DFT results

At the PBEsol level, HfZrO2Se2 (Pmm2, no. 25) (under 5 GPa pressure) (remark: without LO-TO splitting) shows a highest zone-center phonon frequency of 533 cm-1.
According to PET-OMat-S (machine-learned potential), Pd5Al intermetallic (Cmmm, no. 65) (remark: without LO-TO splitting) has a highest zone-center phonon frequency of 233 cm-1.
At the MACE-MPA-0 (machine-learned potential) level, Ru3Ge4 (ruthenium germanide) (C2/m, no. 12) (remark: without LO-TO splitting) shows a highest zone-center phonon frequency of 253 cm-1.
At the EAM (force field) level, Au2Cu3 intermetallic (I4/mmm, no. 139) (remark: without LO-TO splitting) shows a highest zone-center phonon frequency of 199 cm-1.
At the PBEsol level, SrSbO3 (C2/m) (remark: without LO-TO splitting) shows a highest zone-center phonon frequency of 586 cm-1.
According to MACE-MPA-0 (machine-learned potential), Zr3Fe2Cu intermetallic (P4/mmm, no. 123) (remark: without LO-TO splitting) has a highest zone-center phonon frequency of 195 cm-1.
At the MACE-MPA-0 (machine-learned potential) level, Zr2Rh4FeNi (Cmmm) (remark: without LO-TO splitting) shows a highest zone-center phonon frequency of 223 cm-1.
At the PBEsol level, UNiSb (P63/mmc) (remark: doubtful: this method may have relaxed the cell to another structure than the given one; without LO-TO splitting) shows a highest zone-center phonon frequency of 164 cm-1.